Simulation summary

Q: What does MACE-MPA-0 (machine-learned potential) give for Nb2Co3Ni3 intermetallic (space group No. 21)?
A: The bulk modulus K is 223 GPa.

Q: What does HSE06 give for lead bismuth telluride (Pb3Bi2Te6) (space group No. 166)?
A: The theoretical Eg is 1.04 eV.